Formula & Space group & Case & Theory & Remark & Result \\
\hline
cubic LaPd$_{3}$ (100) contact to cubic PbSe (100) & - & - & r2SCAN+rVV10 with HSE06 band edges & this method failed a lab check: a barrier's change between two metals on one substrate & hole barrier 0.147 eV \\
cubic CoSi$_{2}$ (110) covered by orthorhombic perovskite SrRuO$_{3}$ (010) & - & - & r2SCAN+rVV10 & - & work of separation 3.27 J/m²; shortest distance across 1.68 Å; contact potential -0.254 eV \\
P4/mbm Nb3Si2(100) on P63/mcm Zr5Al3C(10-10) & - & - & r2SCAN+rVV10 & - & work of separation 3.33 J/m²; shortest distance across 2.38 Å; contact potential -1.22 eV \\
rhombohedral MoS$_{2}$ (0001) covered by B2 VTc (111) & - & - & r2SCAN+rVV10 & this method failed a lab check: work of separation & work of separation 1.73 J/m² \\
pyrochlore Bi$_{2}$Ti$_{2}$O$_{7}$ & - & - & DFT (r2SCAN) & - & formation energy -2.38 eV/atom \\
tetragonal Ca$_{4}$As$_{2}$O (001) covered by bcc Nb (100) & - & - & r2SCAN+rVV10 & this method failed a lab check: work of separation & work of separation 1.39 J/m² \\
Fm-3m Au(110) on I4/mmm Sr2ZnN2(110), fit 4 & - & - & r2SCAN+rVV10 with HSE06 band edges & this method failed a lab check: a barrier's change between two metals on one substrate & electron barrier 0.586 eV; hole barrier 1.04 eV \\
orthorhombic SrGa$_{2}$Si$_{2}$O$_{8}$ & Pnma & (100)-oriented surface & DFT (r2SCAN) & - & surface energy 1.00 J/m2 \\
cubic BeSe (111)A covered by orthorhombic Rb$_{2}$PtS$_{2}$ (011), fit 3 & - & - & r2SCAN+rVV10 & - & work of separation 0.698 J/m²; shortest distance across 2.22 Å; interface dipole -3.06 eV \\
AlSb$_{0.0625}$As$_{0.9375}$/Al$_{0.3125}$Ga$_{0.6875}$As$_{0.125}$Sb$_{0.875}$ heterojunction (substrate: InP(001)) & - & - & HSE06 with spin–orbit coupling & - & electron barrier from the first layer into the second 0.363 eV; hole barrier from the first layer into the second -0.970 eV; calculated first layer's gap 1.56 eV; calculated second layer's gap 0.952 eV \\
I41/amd YVO4(100) on P-3m1 Ge2As2Te5(0001) & - & - & r2SCAN+rVV10 & - & work of separation 0.316 J/m²; shortest distance across 3.09 Å; interface dipole 0.0609 eV \\
ilmenite-type CaSnO$_{3}$ (10$\bar{1}$4) covered by tetragonal AlGaAs$_{2}$ (112) [zincblende (110)] & - & - & r2SCAN+rVV10 & - & work of separation 1.62 J/m²; shortest distance across 1.77 Å; interface dipole 0.728 eV \\